Within DFT (PBEsol), Mg3Cd (Pm-3m) (+2.4% uniaxial strain along [001], other dimensions held) (remark: without LO-TO splitting) is found to have a highest optical phonon frequency at Γ of 245 cm⁻¹.

Within DFT-LDA, Pb3SSe2 (P-3m1, trigonal) (remark: without LO-TO splitting) is found to have a highest optical phonon frequency at Γ of 128 cm⁻¹.